Computed values

compound & space group & theory & formation energy referenced to the C2/m phases of Ba$_2$SrIn$_2$As$_4$ and Ba$_2$SrIn$_2$P$_4$ [meV atom⁻¹] \\
\hline
Ba2SrIn2As3P & Cm & DFT-PBEsol & 4.410 \\